Calculated properties

B19 VPt (+3% [001] uniaxial strain) was studied in DFT (r2SCAN), where its near-Fermi-level density of states (DOS, window half-width ≈ 0.2 eV) equals 1.011 states/eV per atom, its average Fermi velocity equals 3.194 10⁵ m/s, its ΔE vs. the undeformed cell equals 12.02 meV per atom and its uniaxial tensile stress (negative in compression) equals 8.879 GPa. Cd₄MgZnSe₅Te (Cm) was studied in hybrid DFT (HSE06) (remark: without LO-TO splitting), where its highest Γ-point phonon frequency equals 291 cm^-1. Ba₃SrZn₄O₈ (Pm) was studied in DFT (r2SCAN), where its ΔE_f equals -2.26 eV per atom. ZrTi₂AlB (P4/mmm) was studied in DFT (PBEsol), where its ΔE_f equals -0.37 eV per atom. LiMgPtSb (F-43m) was studied in TM, where its computed bandgap energy equals 0.00 eV. Within SG4, InSc₂Al₂N₅ (Imm2) is found to have an electron effective mass of 0.72 m_0. NaHf₂N₃ (P3̄m1) was studied in hybrid DFT (HSE06), where its computed bandgap energy equals 2.97 eV. Pt₂CdZn (Pmmm) (at the lattice parameters of Pt₂AgZn) was studied in HSEsol+SOC, where its computed bandgap energy equals 0.00 eV.